Simulation summary

With rev-vdW-DF2//r2SCAN+rVV10, we obtain for the etch step (*O)3SiF + HF(g) → (*O)2SiF2 + *OH (HF breaking the Si-O back bond; biaxially strained by +4%) on α-cristobalite SiO2(101) with 4.9 single silanols per nm² (1.76 nm² cell) (remark: r2SCAN+rVV10 missed its lab check on barriers; a higher saddle may lie on the way) an activation barrier (from the adsorbed state) of 1.51 eV, a transition-state energy (relative to the separated reactants) of 0.78 eV and a reverse barrier of 1.01 eV.

With rev-vdW-DF2, we obtain for an ordered monolayer of the carboxylic acid C12H24O2 (R-COOH → RCOO* + ½ H2, R = undecyl) on pristine (111) facet of Au (packing density 5.49 molecules/nm², 2 per supercell) (remark: this kind of calculation missed its lab check; without the herringbone reconstruction) a monolayer thickness (from the uncoated surface's top atom to the molecules', not counting H) of 15.3 Å.

Calculations on an O atom (bonded to 1 Ga and 3 Zn at 1.88 to 2.34 Å) in Ga-Zn-O in the amorphous phase (Ga:Zn at. ratio 1:5) (quenched, defect-free, sample ID 4) with r²SCAN (remark: such values missed their lab check; a learned potential made the glass; the sign means little, as η is near 1) yield a quadrupole coupling C_Q of ¹⁷O of 3.28 MHz and a field-gradient asymmetry η of 0.94.

Calculations on the band of the Ti-Cl stretch of Cl bonded to Mo and Ti (one mode per cell) at the reacting site after the step TiCl2* → TiCl* + Cl* (earlier: TiCl4 dissociates at its bond to Cl, then the fragment gives Cl to the face) on pristine Mo(110) slab (cell area 1.1 nm²) with GGA-PBEsol (remark: such values missed their lab check in r2SCAN+rVV10; the product may have lower forms) yield a harmonic wavenumber of 334 cm-1.